CaNa<sub>2</sub>TeBr<sub>2</sub> (space group I4/mmm) by an independent-particle absorption spectrum (r2SCAN+rVV10, shifted to HSE06's gap) -> optical birefringence at 589 nm 0.142, optical constant n at 589 nm 2.04, computed optical absorption edge minus bandgap 0.01 eV
MgNaSbO<sub>4</sub> (space group Imma), temperature: 300 by Boltzmann equation in PET-MAD, on a structure that the potential relaxed and DFT didn't -> average phonon thermal conductivity at 300 K from Boltzmann transport with an ML potential 10.01 W m-1 K-1, largest principal value of the lattice thermal conductivity tensor at 300 K (machine learning interatomic potential, phonon BTE) 16.24 W m-1 K-1, lowest directional lattice thermal conductivity at 300 K from the Boltzmann transport equation with a machine-learning interatomic potential 6.56 W m-1 K-1, highest-to-lowest directional ratio of lattice thermal conductivity κ<sub>l</sub> at 300 K obtained by solving the BTE with a machine learning potential (MLP) 2.48, isotopically pure mean κ<sub>L</sub> at 300 K (MLIP, BTE) 10.08 W m-1 K-1, average phonon linewidth-to-frequency ratio at 300 K from the Boltzmann transport equation with a machine-learned interatomic potential 1.6 %
TaRb<sub>3</sub>O<sub>4</sub> (space group I-42m) by r2SCAN+rVV10 -> enthalpy of formation -2.40 eV per atom
NbSeBr<sub>3</sub> (space group P6<sub>3</sub>/m) by r2SCAN+D4 -> total magnetic moment per atom 0.00 μ_B/atom
NaSbSe<sub>2</sub> (space group Cc) by HSE06 -> computed E<sub>g</sub> 1.19 eV [measured: NaSbSe2 (Fm-3m): band gap = 1.3 eV (298 K, approximate)]
Sn<sub>2</sub>PN<sub>3</sub> (space group Cmc2<sub>1</sub>) by r²SCAN -> computed E<sub>g</sub> 0.00 eV
PbS (lead sulfide) (space group Cmcm) by a calculation of masses (PBEsol's bands fitted to HSE06's, with spin-orbit coupling) -> assured conduction-band density of states effective mass at the HSE06 level 0.33 m0
Al<sub>4</sub>Ga<sub>2</sub>Pt<sub>3</sub> (space group P-3m1) by r2SCAN, for the best-conducting or the mean polarisation -> lowest plasmon excitation energy (polarization-averaged or polarized along the best-conducting direction) 17.28 eV